{"formula": "hexagonal SnCuCe", "sg": "P63mc", "xc": "r2SCAN", "largest spin moment within a sphere [μB]": 1.01, "best other order less best altermagnet [meV per magnetic atom]": -41}
{"formula": "monoclinic Zr2UTl2Se6", "sg": "C2/m", "xc": "r²SCAN+rVV10", "formation energy [eV/atom]": -1.28}
{"formula": "orthorhombic IrCuAgO4", "sg": "Imma", "xc": "r²SCAN+U", "mean Bader basin volume (Ag) [Å³]": 18.2, "mean Bader basin volume (Cu) [Å³]": 10.5, "mean Bader basin volume (Ir) [Å³]": 12.0, "mean Bader basin volume (O) [Å³]": 11.4}
{"formula": "orthorhombic Sn4ZrHf", "sg": "Amm2", "xc": "r2SCAN", "formation energy [eV/atom]": -0.31}
{"formula": "cubic Ir3Fe", "sg": "Pm-3m", "xc": "r²SCAN + SOC", "magnetic anisotropy constant [MJ/m³]": -23.4, "magnetic anisotropy energy [meV per magnetic atom]": -8.0}
{"formula": "Li2SeO4·H2O", "sg": "P21", "xc": "r2SCAN", "elastic constant (C44) [GPa]": 26.5, "elastic constant (C55) [GPa]": 15.3, "elastic constant (C66) [GPa]": 14.5, "elastic constant (C15) [GPa]": -2.6, "elastic constant (C25) [GPa]": 1.6, "elastic constant (C35) [GPa]": 1.7}
{"formula": "trigonal RuHfBaO6", "sg": "P312", "xc": "r2SCAN", "other spins edge below the valence band top [eV]": 0.74, "other spins edge above the conduction band bottom [eV]": 0.68}
{"formula": "orthorhombic Ga8Pd3Ca3", "sg": "Immm", "xc": "r2SCAN", "width of hyperbolic range [eV]": 0.00, "mean interband ε2 from 800 to 2500 nm": 33}
{"formula": "tetragonal FeLi6Cl8", "sg": "I4/mmm", "xc": "r²SCAN+U", "Neel temperature [K]": 1.1, "mean field temperature [K]": 2.5, "Curie Weiss temperature [K]": -6.3}
{"formula": "monoclinic NbTlCsBr6", "sg": "C2/c", "xc": "r²SCAN+rVV10", "energy above hull [meV/atom]": 98, "cohesive energy [eV/atom]": 3.31, "density [g/cm³]": 4.50, "formation energy with spin-orbit coupling [eV/atom]": -1.197}
{"formula": "rhombohedral Ni3Fe2TiP6O24", "sg": "R3", "xc": "r²SCAN+U", "electrons per atom (filled shells, Ni 3d)": 8.1, "band centre from the valence band top (filled shells, Ni 3d) [eV]": -2.74, "electrons per atom (filled shells, Fe 3d)": 5.6, "band centre from the valence band top (filled shells, Fe 3d) [eV]": -6.89, "electrons per atom (filled shells, Ti 3d)": 1.9, "band centre from the valence band top (filled shells, Ti 3d) [eV]": -4.46}
{"formula": "orthorhombic RuY2Ge", "sg": "Amm2", "xc": "r2SCAN", "quadrupole coupling size (Ge) [MHz]": 5.89, "highest NQR line (Ge) [MHz]": 0.928}
{"formula": "tetragonal Zn2Au3Mn", "sg": "P4/mmm", "xc": "r2SCAN", "interband ε2 (3 eV)": 9.8, "interband ε2 (5 eV)": 4.7}
{"formula": "monoclinic Pa2LiNa3S6", "sg": "C2/m", "xc": "r2SCAN", "electrons per atom (filled shells, Pa 6d)": 2.4, "electrons per atom (filled shells, Pa 5f)": 1.8, "band centre from the valence band top (filled shells, Pa 5f) [eV]": -1.26, "electrons per atom (filled shells, S 3p)": 4.8, "band centre from the valence band top (filled shells, S 3p) [eV]": -3.46}
{"formula": "tetragonal SnNi2Ho2", "sg": "P4/mbm", "xc": "r2SCAN", "states at Fermi level with spin-orbit coupling [per eV per atom]": 0.55}
{"formula": "Zn4Ga", "sg": "R-3m", "xc": "r2SCAN", "wavelength (dip in reflectance) [nm]": 520, "reflectance (dip in reflectance) [%]": 79}